With DFT (r2SCAN), we obtain for TaGeSi [P4/nmm] (remark: metallic, and in good metals electrons carry most of the heat) a B/G of 1.41, a longitudinal wave speed c_L of 5.85 km/s, a transverse sound velocity of 3.53 km/s, a mean acoustic wave velocity of 3.90 km/s, a Debye temperature (Θ_D) of 461 K and a minimum lattice thermal conductivity κ_min of 1.1 W/(m·K).